At the PBEsol level, a (110)-oriented BiNbTe4 surface (space group Imma, No. 74) (film thickness 5.7 Å) shows an ionization potential of 4.63 eV.
At the optB88-vdW level, a sheet of AgNO2 (space group Imm2) (2 layers) shows an ionization potential of 6.64 eV.
According to HSE06@PBE, a sheet of Bi2Sb2SeTe5 (space group Cm) (2 layers) (remark: doubtful) has an ionization potential of 4.98 eV.
At the HSEsol level, the (100) surface of In2AsSb (space group Pmn21) (6.8 Å film) shows an ionization potential of 5.20 eV.
At the LDA level, the (010) surface of TiO2 (space group Pnma) (5.5 Å film) shows an ionization potential of 8.15 eV. As measured, TiO2 (anatase, I41/amd) has an ionisation energy of 7.3 eV (valence band maximum relative to vacuum).
According to PW91, a (11-20)-oriented lonsdaleite Ge surface (hydrogen-terminated film, 8.0 Å thick) has an ionization potential of 4.69 eV.
At the r²SCAN level, the (0001) surface of alpha-Ga2O3 (space group R-3c) (4.5 Å film) shows an ionization potential of 6.31 eV.
According to HSE06@PBE, a freestanding sheet of Hf2ZrSe6 (space group C2/m, No. 12) (2-layer slab) has an ionization potential of 5.87 eV.
At the LDA level, a freestanding sheet of CdSn5O6 (space group Pmm2, No. 25) (2-layer slab) (remark: doubtful) shows an ionization potential of 3.82 eV.
According to PBE, a (001)-oriented α-cristobalite SiO2 surface (film thickness 8.9 Å) has an ionization potential of 8.11 eV. As measured, SiO2 (amorphous) has an ionisation energy of 9.4 eV.
At the rSCAN level, a sheet of Pb2SSe (remark: doubtful) shows an ionization potential of 4.43 eV.
According to optB88-vdW, a freestanding sheet of ordered W0.5Mo0.5S2 (space group Pmma, No. 51) (4-layer slab) has an ionization potential of 5.49 eV.
According to PBE, a freestanding sheet of GeSSe (remark: doubtful) has an ionization potential of 5.66 eV.
At the LDA level, a (10-11)-oriented BaCd2Sb2 surface (space group P-3m1, No. 164) (film thickness 3.7 Å) shows an ionization potential of 3.92 eV.
At the PBE level, a (100)-oriented body-centered tetragonal ZnO surface (film thickness 5.6 Å) shows an ionization potential of 5.20 eV. In experiments on ZnO (P63mc), the ionisation energy is 7.3 eV (n-type, photoelectric emission).
According to PW91, a (11-20)-oriented ordered Cd0.5Zn0.5Se surface (space group P3m1, No. 156) (film thickness 8.3 Å) has an ionization potential of 5.86 eV.
According to optB86b-vdW, a sheet of SnBiInTe4 (space group R3m) (1 layer) (remark: doubtful) has an ionization potential of 4.95 eV.
At the PBEsol level, a (110)-oriented rock-salt AlN surface (film thickness 10.0 Å) shows an ionization potential of 4.57 eV. Measurements on AlN (P63mc) find an ionisation energy of 9.5 eV (air-exposed epitaxial film, unchanged after sputter and anneal, synchrotron ARUPS).
At the HSE06 level, a (10-10)-oriented wurtzite SiC surface (hydrogen-terminated film, 13.3 Å thick) shows an ionization potential of 5.54 eV.
According to HSE06@PBE, a (100)-oriented ZnSiO3 surface (space group C2/m, No. 12) (film thickness 17.8 Å) has an ionization potential of 7.75 eV.
At the PBE level, a (11-20)-oriented ordered Sn0.25Si0.25Ge0.5 surface (space group P3m1, No. 156) (hydrogen-terminated film, 4.2 Å thick) shows an ionization potential of 5.39 eV.
According to HSE06@PBE, a sheet of Mo2Te3S (space group Cm) (2 layers) (remark: doubtful) has an ionization potential of 5.32 eV.
At the PBE level, a (110)-oriented InP surface (film thickness 8.4 Å) shows an ionization potential of 5.24 eV. Measurements on it find an ionisation energy of 5.77 eV (single crystal, (110) face, 1x1 surface).
According to HSE06, the (100) surface of α-PbO2-type SnO2 (space group Pbcn) (9.6 Å film) has an ionization potential of 9.06 eV. Experimentally, SnO2 (P42/mnm) has an ionisation energy of 7.9 eV (valence band maximum relative to vacuum).
According to PBEsol, a freestanding sheet of YOI (space group P4/nmm, No. 129) (1 monolayer) has an ionization potential of 6.28 eV.
At the PBEsol level, a (11-20)-oriented Ca2SbBr surface (space group P-6m2, No. 187) (film thickness 7.9 Å) shows an ionization potential of 3.87 eV.
According to PBE+D3(BJ), a freestanding sheet of MoCrO5S (space group Pm, No. 6) (1 monolayer) (remark: doubtful) has an ionization potential of 7.86 eV.
At the optB88-vdW level, a (010) slab of ordered Mg0.5Zn0.5O (~11 Å thick ({10-10} of the parent hexagonal lattice)) shows an ionization potential of 5.48 eV.
At the LDA level, a (11-20)-oriented ordered Ga0.6Al0.4As0.4Sb0.6 surface (space group R3m, No. 160) (film thickness 4.3 Å) shows an ionization potential of 5.22 eV.
At the rev-vdW-DF2 level, a sheet of HfSSe (space group C2/m) (2 layers) shows an ionization potential of 6.05 eV.
At the r²SCAN level, a (110)-oriented tetragonal AgInS2 surface (film thickness 8.4 Å) shows an ionization potential of 6.06 eV.
According to HSE06@PBE, the (10-10) surface of wurtzite AlP (space group P63mc) (16.7 Å film) has an ionization potential of 6.16 eV.